First-principles data

Ni<sub>2</sub>BaGe [R-3m, #166], substitutional Fe on the Ni site, 1 in 16; r²SCAN+rVV10; D(E) averaged from about 0.4 eV below to about 0.4 eV above E<sub>F</sub>: 0.646 states/eV per atom; spin polarisation near the Fermi level: -0.29 %; total spin magnetic moment of the cell: 2.757 μB; highest spin magnetic moment among all atomic sites: 2.777 μB